1. pristine Cu(111), surface Cu atom (bonded to 9 Cu, and to O of the adsorbate; 0.1 Å above the adsorbate-free surface's top heavy atom) beside intact adsorbed Co(CO)3(NO), at a coverage of 1.14/nm²: PBEsol ΔSCF on r2SCAN+rVV10 geometries (remark: its lab check passed, but had no case like this) Cu 2p3/2 BE (vs. EF, one-point calibration to experiment) 932.55 eV, EB(Cu 2p3/2) − EB(substrate Cu 2p3/2) -0.26 eV